{"compound": "diamond (carbon)", "system": "S(C) center, charge +1, spin 1/2, about C3v symmetry, nucleus: C with 4 C at 1.54 to 1.56 Å, 2.94 Å from the atom with the most spin, mean of 3 alike", "method": "HSE06", "¹³C hyperfine A-tensor eigenvalue closest to zero [MHz]": 26.6, "intermediate-magnitude principal value of the ¹³C hyperfine tensor [MHz]": 26.9, "largest-magnitude principal value of the ¹³C hyperfine tensor [MHz]": 29.4, "core-polarization contribution to the ¹³C isotropic hyperfine coupling constant [MHz]": 0.24}
{"compound": "4H-carborundum", "space_group": "P6_3mc", "system": "Cl(C)–N(i) center, 4H polytype, charge -1, spin 1/2, on the hexagonal site of C, about Cs symmetry, nucleus: C with 4 Si at 1.86 to 1.90 Å, 2.91 Å from the atom with the most spin, mean of 2 alike", "method": "HSE06", "¹³C hyperfine A-tensor eigenvalue closest to zero [MHz]": 18.2, "intermediate-magnitude principal value of the ¹³C hyperfine tensor [MHz]": 18.5, "largest-magnitude principal value of the ¹³C hyperfine tensor [MHz]": 23.2, "core-polarization contribution to the ¹³C isotropic hyperfine coupling constant [MHz]": -0.47}